Computed values

compound  space group  system  functional  minimum He-N distance [angstrom]  minimum He-Ti distance [angstrom]  He offset from the nearest ideal N position [angstrom]
TiN  No. 225  helium at an interstitial site, most stable site, He next to 4 N and 4 Ti  r2SCAN  1.94  1.96  1.84